O₆ScY₃ (No. 146)
functional: r²SCAN
remark: doubtful: it includes the strain energy of another functional's geometry
energy of formation: -3.87 eV per atom

2H-aluminum nitride, +3.6% shear strain between [0001] and [1-100]
functional: RPBE+D4
calculated band gap: 4.30 eV
lab value: unstrained AlN (P63mc): band gap = 6.28 eV

Co₂Ni₂Sr₃Zr₃ (No. 8)
functional: PET-OMat-S (machine-learned potential)
lowest optical phonon at the zone centre (negative if imaginary): 53.06 cm⁻¹

Mg2GeSiN4 (Pc), +2.25% uniaxial strain along [100], other dimensions held
functional: r²SCAN
calculated smallest direct gap: 4.317 eV

Nb4MoCN4 (R3m)
functional: PET-OMat-S (machine-learned potential)
volume: 11.0 Å³ per atom

SnHfSi2O8 (Imm2)
functional: PBEsol
volume: 10.2 Å³ per atom

CdMgTe₂ (No. 160)
functional: PBEsol
energy of formation: -0.60 eV per atom

platinum diselenide, freestanding sheet
functional: r²SCAN
electron affinity: 4.37 eV

Cd₂STe (No. 156)
functional: PBEsol
volume: 29.3 Å³ per atom

C₈GeSi₇ (No. 156), +1.5% uniaxial strain along [0001]
functional: PBEsol
mean electron mass: 0.35 electron masses

Mn₈O₁₃Tl (No. 148)
functional: r²SCAN
largest spin moment on one atom: 3.880 μB

B₆LaMn₁₂ (No. 166)
functional: PBE
volume: 10.6 Å³ per atom

Cd₄Ni (No. 139)
functional: r²SCAN
lowest optical phonon at the zone centre (negative if imaginary): 49.08 cm⁻¹

In₂N₄ScY (No. 69)
functional: PBE
mean electron mass: 0.19 electron masses

Cr₂MoN₂Nb (No. 99)
functional: PET-OMat-S (machine-learned potential)
shear modulus (Hill average): 138.1 GPa
Young's modulus (Hill average): 357.8 GPa
elastic constant C11: 468.8 GPa
elastic constant C12: 308.9 GPa
elastic constant C13: 143.7 GPa
elastic constant C33: 505.8 GPa

Co₄GeSi (No. 166)
functional: PBEsol
energy of formation: -0.08 eV per atom